Simulation summary

At the r2SCAN-D4//ωB97X-D3(BJ) level, the gas-phase dissociative electron attachment e⁻ + W(O)Et4 → W(O)Et3 + C2H5⁻ (remark: not checked against measurements) shows a thermochemical threshold energy at 0 K of 2.15 eV.
According to DFT (r2SCAN), magnesium at the [11̄0] tilt Σ11 (332) symmetric coincidence-site-lattice grain boundary in FCC Al (1 solute atom per 1.12 nm²) (remark: not checked against measurements) has a free-surface segregation energy from a substitutional site in bulk Al (negative if bound) (solute at its most stable site on either fracture surface) of -0.53 eV.
According to RPBE on r2SCAN geometries, the point defect Mn_{Ru} in Ru₂Al₃ (I4/mmm) (remark: not checked against measurements) has a solution energy (against bulk Mn and bulk Ru) of 0.96 eV.
According to RPBE//r2SCAN+rVV10, initially bare α-Al2O3(1-102), after replacing 12.3 O per nm² by S (1.22 nm² surface cell) (remark: a rebuilt layer, which a real surface needn't reach) has a shift of the vacuum level from the unmodified surface (against the potential deep in the slab) of 1.93 eV.